crystal & space group & case & functional & result \\
\hline
Ag3CuBr8 & R-3m & - & PBEsol+DMFT & largest persistent d-electron local moment in the paramagnet 0.004 Bohr magnetons; largest instantaneous d-shell moment m$_{inst}$ 0.211 Bohr magnetons; quasiparticle mass enhancement factor m*/m$_b$ 1.000 \\
Cr3PtAu4 & P2/m & +2.4% uniaxial strain along [100] & PBEsol+DMFT & largest persistent d-electron local moment in the paramagnet 4.339 Bohr magnetons; largest instantaneous d-shell moment m$_{inst}$ 4.423 Bohr magnetons \\